Calculated properties

Ge(100)-2×1 with the dangling bond of every dimer atom saturated by one H, etch step (*Ge)2(*GeH)Ge(OH) + H2O(g) → (*Ge)(*GeH)Ge(OH)2 + *GeH (H2O breaking the Ge-Ge back bond), A_cell = 1.28 nm² by r2SCAN+rVV10 → Ge-O distance at the transition state (a bond that the reaction forms) 1.93 Å, Ge-H distance at the transition state (a bond that the reaction forms) 1.81 Å, oxygen–hydrogen separation in the transition state for the bond that breaks 1.21 Å, TS bond distance of the Ge–Ge bond cleaved in the reaction 3.43 Å, TS imaginary frequency (lower bound) 777 cm-1